We ran HSE on orthorhombic Ba$_{4}$Ru$_{3}$O$_{10}$ in Cmce and found that its theoretical band gap is 1.6 eV.

When ZrTeS in C2/m is calculated with r²SCAN+rVV10, the band centre from the Fermi level (filled shells, S 3p) is -3.82 eV.

We ran r²SCAN+U on rhombohedral CuCoO$_{3}$ in R-3 and found that its electrons per atom (filled shells, Cu 3d) is 9.0, its band centre from the valence band top (filled shells, Cu 3d) is -4.53 eV, its electrons per atom (filled shells, Co 3d) is 7.1, its band centre from the valence band top (filled shells, Co 3d) is -2.36 eV, its electrons per atom (filled shells, O 2p) is 5.0 and its band centre from the valence band top (filled shells, O 2p) is -3.32 eV.

When orthorhombic Y$_{2}$ZnGa$_{3}$ in Pmm2 is calculated with r²SCAN, the states at the Fermi level is 0.49 per eV per atom.

When cubic Cr$_{3}$AlC in Pm-3m is calculated with r²SCAN, the reflectance (450 nm) is 52 %, the reflectance (550 nm) is 47 %, the reflectance (633 nm) is 52 % and the reflectance (650 nm) is 53 %.

We ran r²SCAN on tetragonal Ag$_{3}$Au$_{12}$Al in P4/mmm and found that its field gradient Vzz (Al) is -0.24 ×10²¹ V/m², its field gradient's asymmetry (Al) is 0.00, its quadrupole coupling size (Al) is 0.837 MHz and its highest NQR line (Al) is 0.251 MHz.

When Ba2PdPt2 in Immm is calculated with r²SCAN, the elastic constant (C44) is 14.9 GPa, the elastic constant (C55) is 14.3 GPa and the elastic constant (C66) is 37.4 GPa.

When monoclinic Cs$_{3}$NpO$_{4}$(OH)$_{2}$·3H$_{2}$O in C2/c is calculated with r²SCAN, the electrons per atom (filled shells, O 2p) is 4.8, the band centre from the valence band top (filled shells, O 2p) is -2.47 eV, the electrons per atom (filled shells, H 1s) is 0.4 and the band centre from the valence band top (filled shells, H 1s) is -6.59 eV.

When tetragonal CaAg$_{2}$F$_{12}$ in P-4m2 is calculated with r²SCAN+rVV10, the gap slope with pressure is -73.2 meV/GPa, the theoretical gap slope with log volume is 1.47 eV, the theoretical least direct gap slope with log volume is 1.47 eV and the hydrostatic bulk modulus is 20.0 GPa.

When orthorhombic LiNd$_{4}$Ge$_{4}$ in Pnma is calculated with HSE (remark: 4f levels left out), the theoretical band gap is 0.0 eV.

We ran r²SCAN on ScHfNiIr in F-43m and found that its states at the Fermi level per eV per atom of its element (Sc 3d) is 0.44, its states at the Fermi level per eV per atom of its element (Hf 5d) is 0.64, its states at the Fermi level per eV per atom of its element (Ni 3d) is 0.67 and its states at the Fermi level per eV per atom of its element (Ir 5d) is 0.38.

We ran r²SCAN shifted to the HSE06 gap on monoclinic Li$_{4}$TiTe$_{3}$O$_{12}$ in P2 and found that its refractive index at long wavelengths is 2.02, its electronic permittivity is 4.10, its refractive index at 589 nm is 2.09, its birefringence at long wavelengths is 0.109, its birefringence at 589 nm is 0.120 and its Abbe number is 20.

When tetragonal ScZr$_{2}$Ga$_{9}$ in P4/mmm is calculated with r²SCAN, the mean interband ε2 from 800 to 2500 nm is 35.

When triclinic Nd$_{2}$(C$_{2}$O$_{4}$)(HPO$_{3}$)$_{2}$·4H$_{2}$O in P-1 is calculated with r²SCAN, the electrons per atom (filled shells, Nd 5d) is 1.1, the band centre from the valence band top (filled shells, Nd 5d) is -3.29 eV, the electrons per atom (filled shells, H 1s) is 0.5, the band centre from the valence band top (filled shells, H 1s) is -5.36 eV, the electrons per atom (filled shells, C 2p) is 1.8 and the band centre from the valence band top (filled shells, C 2p) is -6.05 eV.

We ran r²SCAN on hexagonal Zr$_{3}$Ru$_{2}$RhGa$_{3}$ in P-62m and found that its electrons per atom (filled shells, Zr 4d) is 2.9, its band centre from the Fermi level (filled shells, Zr 4d) is -2.31 eV, its electrons per atom (filled shells, Ru 4d) is 7.4, its band centre from the Fermi level (filled shells, Ru 4d) is -2.34 eV, its electrons per atom (filled shells, Rh 4d) is 8.3 and its band centre from the Fermi level (filled shells, Rh 4d) is -2.73 eV.

When monoclinic BaFe$_{2}$(P$_{2}$O$_{7}$)$_{2}$ in C2/c is calculated with r²SCAN+U, the electron mass (along c) is 2.8 m_e.